Computed values

- R3m Sb₂TeSe₂(0001) with a Pm3̄m NdCd(111) overlayer: r2SCAN+rVV10 with HSE06 band edges (remark: this method failed a lab check: a barrier's change between two metals on one substrate; 4f levels left out) Schottky barrier height for holes 0.670 eV
- a-ZrO₂/Pt₃Ru interface: r2SCAN with HSE06 band edges (remark: a learned potential made the glass; doubtful) Schottky barrier height for holes 3.00 eV
- monolayer PbI2 on Rh(111): r2SCAN+rVV10 with HSE06 band edges (remark: this method failed a lab check: a barrier's change between two contacts, against spectra) Schottky barrier height for holes 2.41 eV
- a-HfO₂/RhTi interface: r2SCAN with HSE06 band edges (remark: a learned potential made the glass; doubtful) Schottky barrier height for holes 4.07 eV